Computed values

Crystal  Symmetry  Case  observed  Functional  Remark  Result
SnMoS4  P-6m2  Bi substituting for Sn, 1 in 4  -  PET-OMat-S+D3(BJ) (machine-learned potential)  -  substitution energy 1.2 eV
InAlPAs  P3m1  (11-20) surface, 10.3 Å film  -  revPBE  -  ionization potential (IP) 5.1 eV
BN (boron nitride)  -  atomically thin sheet  -  CHGNet 0.3.0 (machine-learned potential)  -  average in-plane Young's modulus Y2D 211.4 N/m
SiTiN2(11-20) surface  R-3m, no. 166  film 6.9 angstroms in thickness  -  LDA  doubtful: it includes the strain energy of another functional's geometry  surface energy per unit area 2.8 J m⁻²
TiTaO4  Pmma, no. 51  -  -  PBE  -  theoretical Eg 0.0 eV
scheelite-type NaO4I(001) surface  -  film 11.7 angstroms in thickness  -  r2SCAN  -  average nearest-neighbor distance 1.890 Å; slab thickness between the outermost nuclei 10.88 Å; minimum distance between any two atoms 1.770 Å
Ge (germanium)  P63/mmc, no. 194  (0001) slab, film 12.4 angstroms in thickness  -  PBEsol  -  N(E) within ~0.2 eV of EF 0.464 states/eV per atom
FeNiB  Ima2  (010) surface, 7.5 Å film  -  vdW-DF-cx  -  total magnetic moment per atom 0.8 μ_B/atom
ordered Sn0.25Si0.75  C2/m, no. 12  -  -  r2SCAN  -  heat of formation 0.1 eV per atom
Ru2ZnGe  P4/mmm, no. 123  O(i)^× defect, 32-atom simulation cell, with respect to the elemental phases  -  PBEsol  -  E_form -0.2 eV
GaSnTe2(110) surface  P4/mmm, no. 123  film 9.1 angstroms in thickness  -  PBEsol  -  surface energy per unit area 0.2 J m⁻²
TaW2Mo2C5  P3m1  neutral H interstitial, 40-atom cell, from the pure elements  -  MACE-MPA-0 (machine-learned potential)  -  E_form 0.4 eV
ordered PbSe0.8Te0.2(100) surface  C2/m, no. 12  film 6.3 angstroms in thickness  -  optB86b-vdW  -  ionization potential (IP) 4.7 eV
ZrTiSe3S  Amm2  -  -  MACE-MPA-0 (machine-learned potential)  -  modulus of rigidity (Hill average) 22.64 GPa; VRH-averaged elastic modulus E 60.27 GPa; maximum zone-centre phonon frequency ω_max of the modelled cell 292.1 cm-1
V2WTi(110) surface  Fm-3m, no. 225  film 4.3 angstroms in thickness  -  PBE  -  theoretical Eg 0.0 eV
t-zirconia  -  V(O)^× defect, 24-atom supercell, O-rich conditions  -  MACE-MPA-0+D3(BJ) (machine-learned potential)  -  E_form 5.9 eV
InS (indium monosulfide)  P63/mmc, no. 194  Pb(In) defect, 1 of 16 replaced  -  LDA  doubtful: it includes the strain energy of another functional's geometry  substitution energy 1.5 eV
TaC (tantalum carbide)  -  (001)-oriented film, ~11 Å thick, outermost Ta replaced by Nb  -  r2SCAN  -  N(E) within ~0.2 eV of EF 0.315 states/eV per atom
KO3Br(11-20) surface  R3m, no. 160  film 8.9 angstroms in thickness  -  WC  -  ionization potential (IP) 6.6 eV
Si4GeC3  P-43m, no. 215  H(C) defect, with 8.33% hydrogen  -  PW91  -  N(E) within ~0.4 eV of EF 0.067 states/eV per atom
ordered Zr0.5Ti0.5O2(100) surface  Pmn21, no. 31  film 5.8 angstroms in thickness  -  PBEsol  -  ionization potential (IP) 7.5 eV
NbS (niobium monosulfide)  P-6m2, no. 187  (11-20) slab, film 9.8 angstroms in thickness  -  WC  doubtful: it includes the strain energy of another functional's geometry  surface energy per unit area 1.5 J m⁻²
ordered Si2Sn0.5Ge0.5C  Pm, no. 6  Bi(Ge) defect, 1 of 4 replaced  -  PBE  doubtful: the moment doesn't fit the electron count, so bands are partly filled on this k-mesh  cell spin magnetic moment 0.842 μB; max. atomic spin moment ms 0.125 μB
beta-Ga2O3  C2/m  -  formation enthalpy -1089 kJ/mol (298.15 K)  RPBE  doubtful: it includes the strain energy of another functional's geometry  heat of formation -1.7 eV per atom